formula & case & theory & remark & result \\
\hline
a parallel bilayer of CdI2-type PbCl2 on InSe sliding from AbbA BcA to AbbA CaB stacking & sites lettered from the bottom, anions in capitals, strained to a common lattice & rev-vdW-DF2 & not checked against measurements; sensitive to the choice of valence shells & interlayer binding energy (in AbbA CaB stacking) 12.83 meV/Å²; sliding barrier (out of AbbA CaB stacking) 22.94 meV per unit cell; sliding barrier per area (out of AbbA CaB stacking) 1.575 meV/Å²; sliding barrier (out of AbbA BcA stacking) 14.85 meV per unit cell; peak interlayer shear stress (out of AbbA CaB stacking) 325 MPa \\
first transition state in the aqueous cleavage of the Si-C bond of Si(OH)3-CH2SiH3 (a cluster model of SiC or SiCO) by acid hydrolysis with H3O⁺ & 6 further explicit waters, etchant at 1 mol/L, direct path with no adduct; at this point: H transfer & B3LYP-D4/C-PCM & - & Si–C distance to the leaving group 1.934 angstrom; magnitude of the imaginary vibrational frequency 1190 cm-1 \\
InGaZnO$_4$ (amorphous, low density, 4.75 g/cm³) & Ga atom (bonded to 4 O; 3.24 Å from the defect) at an O vacancy holding one H (charge +1; as H on metal; the missing O was bonded to 2 In, 1 Ga and 1 Zn; nearest metals Zn at 2.1 Å, Ga at 2.2 Å, In at 2.6 Å, In at 2.7 Å and Ga at 3.3 Å) & r²SCAN & not checked against measurements; a learned potential made the glass; without the cell's charged background, about 0.2 eV higher per unit of positive charge; with the core hole its sign may differ & Ga 1s binding energy shift in the initial-state approximation, relative to the Ga mean in the pristine film -0.10 eV; Ga 1s binding energy shift in the initial-state approximation, relative to the same atom without the defect 0.13 eV \\
bare (111)-oriented silver surface & ordered monolayer of the thiol C2H6S (R-SH → RS* + ½ H2, R = ethyl), 5.56 × 10¹⁴ molecules/cm², 2 per cell & rev-vdW-DF2 & not checked against measurements; without the metal adatoms that real thiolates bind & SAM formation energy per molecule vs the unfunctionalized surface and gas-phase precursor (negative if exothermic) -0.73 eV; ΔE$_{rxn}$ per unit area (vs uncoated surface + gas, negative if exothermic) -4.0 eV/nm² \\